Computed values

gas-phase dissociation Ta(OEt)4 → Ta(OEt)3 + OEt | PBE0-D3(BJ)//ωB97X-D3(BJ) (remark: not checked against measurements; a structure keeps a stray imaginary mode) | BDE at 0 K 3.75 eV
the gas-phase dissociation AlMe2(StBu) → AlMe(StBu) + CH3 | PBE0-D3(BJ)//ωB97X-D3(BJ) (remark: not checked against measurements) | BDE at 0 K 3.31 eV
the gas-phase dissociation SiH3(vinyl) → SiH2(vinyl) + H | r2SCAN-D4//ωB97X-D3(BJ) (remark: not checked against measurements) | BDE at 0 K 3.60 eV
reaction SbOCl3(g) → SbOCl2(g) + Cl(g) | B2GP-PLYP-D3(BJ)//ωB97X-D3(BJ) (remark: not checked against measurements) | BDE at 0 K 2.75 eV